r²SCAN+rVV10 gives SbP2N4 [R3m] a volume of 14 Å³/atom.
r2SCAN predicts that tetragonal Ga4Pt3K [P4/mmm] has a volume of 19 Å³/atom.
r2SCAN predicts that monoclinic IrOs2W [P2/m] has a volume of 14 Å³/atom.
r²SCAN+rVV10 gives tetragonal InLiO2 [I41/amd] a volume of 11 Å³/atom.
HSEsol gives monoclinic ZrThO4 [P2/c] a volume of 13 Å³/atom.
r2SCAN predicts that rhombohedral NiBi2GeO6 [R3] has a volume of 12 Å³/atom.
vdW-DF-cx predicts that rhombohedral Sr2K2Te3 [R-3m] has a volume of 39 Å³/atom.
HSEsol gives monoclinic Sc2SrSe4 [P2/m] a volume of 26 Å³/atom.